DFT results

DFT (PBEsol) predicts that CaSnO$_{2}$ (Pmmn) has a conduction-band effective mass of 0.41 mₑ. r2SCAN meta-GGA gives Cu$_{2}$CrS$_{4}$ (P$\bar{4}$2m) a conduction-band effective mass of 2.16 mₑ. TASK gives CsTaOCl$_{4}$ (C2) (remark: doubtful) a conduction-band effective mass of 5.10 mₑ. mBJ predicts that LiAgAl$_{2}$Se$_{4}$ (I$\bar{4}$) has a conduction-band effective mass of 0.26 mₑ.